SnBa6GeO2 [Pmma, #51], 2 + 2 superlattice by r²SCANh => calculated bandgap energy 0.2 eV
Pd3Pb [Pm-3m] by LAK => near-Fermi-level density of states (DOS, window half-width ≈ 0.4 eV) 0.444 states/eV per atom
WReTe4 [P-3m1, #164], 2 + 2 superlattice by LDA => net magnetic moment μ 0.0 μB per atom
Al4Au3Sr2As [P-4m2, #115] by HSE => V/N 21 A^3/atom
PtYGe2 [Cmcm, #63] by GGA-PBEsol => E_form -0.9 eV/atom
FeRu2Sc3 [Cmmm, #65] by HSE => calculated bandgap energy 0.0 eV
PtNiSi [P4/nmm, #129] by PET-OMat-S (machine-learned potential) => stiffness matrix element C44 56.34 GPa, highest Gamma-point phonon wavenumber of the calculated cell 454.1 cm-1, Poisson's ratio νH in the Hill approximation 0.364, polycrystalline longitudinal sound velocity 4.916 km s⁻¹, vt (polycrystal) 2.271 km s⁻¹, θD^el 324.8 K
Zn2PtPdO4 [R-3m, #166], 2 + 2 superlattice by r²SCAN => E_form -0.9 eV/atom
Ir7Ni2CoFe2 [Cmmm, #65], 1 + 1 superlattice by HSE => near-Fermi-level density of states (DOS, window half-width ≈ 0.4 eV) 0.547 states/eV per atom, spin polarization around the Fermi energy 15.26 %, largest single-site spin moment (m_max) 3.522 μ_B
rock-salt calcium oxide [Fm-3m, #225] by RPA@r²SCAN => E_form -3.2 eV/atom [experimental value: formation enthalpy -635.09 kJ/mol (lime, 298 K, calorimetry)]
VTaBi2O8 [I-4m2, #119], 1 + 1 superlattice by r²SCAN => directional harmonic mean hole mass ⟨1/mh*⟩⁻¹ 0.782 m_e
Nb3Co [Pm-3n] by r²SCAN-L (remark: doubtful: it includes the strain energy of another functional's geometry) => E_form 0.0 eV/atom
MoPd3 [I4/mmm] by EAM (force field) => V/N 16 A^3/atom
TaNbWAl [P4/mmm], 4 + 4 superlattice by r²SCAN => calculated bandgap energy 0.0 eV
Pd2Pt2SiGe [P4/nmm, #129], 2 + 2 superlattice by r²SCAN => near-Fermi-level density of states (DOS, window half-width ≈ 0.4 eV) 0.203 states/eV per atom
RuFeK2O6 [Fm-3m, #225], 1 + 1 superlattice by r²SCAN (remark: doubtful) => net magnetic moment μ 0.4 μB per atom
Hg3Cd3S4Se2 [P1, #1], 1 + 1 superlattice by r²SCAN (remark: doubtful: two programs disagree under PBEsol) => extinction coefficient at 589 nm 0.510
PbSnTi6 [F4132, #210], 2 + 2 superlattice by GGA-PBEsol => V/N 18 A^3/atom
RuHfGe [P-6m2, #187] by HSE => calculated bandgap energy 0.0 eV
SnCu4GeS2Te4 [Pmm2, #25], 1 + 1 superlattice by GGA-PBEsol => V/N 24 A^3/atom
GaScYLaC [Pmmm, #47], 1 + 1 superlattice by PBEsol+SOC => calculated bandgap energy 0.0 eV
NbSeS [P3m1], 3 + 3 superlattice by rev-vdW-DF2 => near-Fermi-level density of states (DOS, window half-width ≈ 0.4 eV) 0.537 states/eV per atom
cubic barium zirconate [Pm-3m, #221] by SCAN+rVV10 => E_form -3.7 eV/atom [experimental value: formation enthalpy -1779.4 kJ/mol]
CuPdPtCo2Si [P-4m2, #115], 4 + 4 superlattice by MACE-MPA-0 (machine-learned potential) => V/N 15 A^3/atom